DFT results

We ran WC on As substituting for N (As_N) (next to 1 Ta and 5 Zr) in Zr5TaN6 (Pm) (1 in every 12 substituted) and found that its density of states within about 0.4 eV of the Fermi level is 0.338 states/eV per atom.